Simulation summary

At the TPSSh level, Sr8BiSb2AsBr4 (Pm) (remark: doubtful: it includes the strain energy of another functional's geometry) shows a mixing energy relative to Sr4SbAsBr2 and Sr4BiSbBr2 in the P21/m structure of 3.593 meV/atom.